DFT results

Within DFT-HSE06, tetragonal CaAl<sub>3</sub>Au<sub>4</sub> [P4/mmm] is found to have a min. optical phonon freq. at Γ (imag. as negative) of -28.01 cm-1.

Within DFT-r2SCAN, tetragonal cesium tellurate [I4/mmm] is found to have a min. optical phonon freq. at Γ (imag. as negative) of 79.01 cm-1, an isotropic average of the lattice thermal conductivity tensor at 300 K of 3.278 W/(m·K), a lattice thermal conductivity perpendicular to the c axis at 300 K of 4.510 W/(m·K), a c-axis component of the lattice thermal conductivity tensor at 300 K of 0.815 W/(m·K) and a direction-averaged lattice contribution to the thermal conductivity at 300 K with every element isotopically pure of 3.287 W/(m·K).